Formula	Space group	Case	Functional	Remark	Result
triclinic SiAsS	P-1	+2.4% [100] uniaxial strain	r2SCAN+D3(BJ)	without LO-TO splitting	maximum zone-center phonon frequency (no LO-TO splitting) 542 cm⁻¹
trigonal BaLaZn2Sn2	P-3m1	-	LDA	-	volume 27 Å³/atom